Calculated properties

MgCd5S6 in R3
functional: PBEsol
remark: without LO-TO splitting
highest Γ-point phonon frequency: 331 1/cm

CsBe4P3 in P4/mmm, -1% uniaxial strain along [100]
functional: PBEsol
remark: without LO-TO splitting
highest Γ-point phonon frequency: 614 1/cm

SrPd2In in #194
functional: r²SCAN
remark: without LO-TO splitting
highest Γ-point phonon frequency: 183 1/cm

ordered GaP0.2As0.4Sb0.4 in #44
functional: PBEsol
remark: without LO-TO splitting
highest Γ-point phonon frequency: 348 1/cm

GaSiP in #160
functional: r²SCAN
remark: without LO-TO splitting
highest Γ-point phonon frequency: 509 1/cm

HfSSe in P3m1
functional: PET-OMAD-S+D3(BJ) (machine-learned potential)
remark: without LO-TO splitting
highest Γ-point phonon frequency: 327 1/cm

Sc5GaN6 in P2/m
functional: PBEsol
remark: without LO-TO splitting
highest Γ-point phonon frequency: 659 1/cm

MgCd3Zn3Se7 in #160
functional: r²SCAN
remark: without LO-TO splitting
highest Γ-point phonon frequency: 320 1/cm

TiNiCuAl in #216, at 8 gigapascals
functional: HSE06
remark: without LO-TO splitting
highest Γ-point phonon frequency: 335 1/cm

B2NP in #160, (0001) biaxial strain, ε_∥ = +1.5%, ε_⊥ = 0
functional: SevenNet-l3i5 (machine-learned potential)
remark: without LO-TO splitting
highest Γ-point phonon frequency: 1052 1/cm

CaCu2Sn in #166, in the unit cell of CaPd2Sn
functional: PBEsol
remark: without LO-TO splitting
highest Γ-point phonon frequency: 219 1/cm

A15 Nb3Rh, +2% biaxial strain parallel to (111)
functional: r²SCAN
remark: without LO-TO splitting
highest Γ-point phonon frequency: 295 1/cm

ordered Cs0.5Rb0.5MgP in #99
functional: PBEsol
remark: without LO-TO splitting
highest Γ-point phonon frequency: 331 1/cm

MgTiRhAl in #216
functional: r²SCAN
remark: without LO-TO splitting
highest Γ-point phonon frequency: 370 1/cm

Ti4NiPd in #123
functional: HSE06
remark: without LO-TO splitting
highest Γ-point phonon frequency: 335 1/cm

C4N6 in Cmce, at 6 GPa
functional: vdW-DF3-opt1
remark: without LO-TO splitting
highest Γ-point phonon frequency: 2335 1/cm

AlGa2NAs2 in #44
functional: r²SCAN
remark: without LO-TO splitting
highest Γ-point phonon frequency: 474 1/cm

Cs2PbZn2Se4 in #12, in the unit cell of Cs2PbZn2S4
functional: r²SCAN
remark: without LO-TO splitting
highest Γ-point phonon frequency: 248 1/cm

PtTe2 in P-3m1, +1.5% shear strain between [1-100] and [11-20]
functional: HSE06
remark: without LO-TO splitting
highest Γ-point phonon frequency: 178 1/cm

LaNiSi in #109
functional: PBEsol
remark: without LO-TO splitting
highest Γ-point phonon frequency: 324 1/cm

Ga6N3PAs2 in #157
functional: PET-OMAD-S (machine-learned potential)
remark: without LO-TO splitting
highest Γ-point phonon frequency: 558 1/cm

Ca6PtAg in #38
functional: PET-OMAD-S (machine-learned potential)
remark: without LO-TO splitting
highest Γ-point phonon frequency: 195 1/cm

Ga2Al4N5P in #156
functional: PBEsol
remark: without LO-TO splitting
highest Γ-point phonon frequency: 780 1/cm

V2MoRu in #225
functional: r²SCAN
remark: without LO-TO splitting
highest Γ-point phonon frequency: 255 1/cm